Computed values

CsRhTe2 (space group R-3m, #166) was studied in PBEsol, where its K0 equals 46 GPa.

Within HSE06, Ti2WAl3 (space group Cmmm, #65) is found to have a K0 of 145 GPa.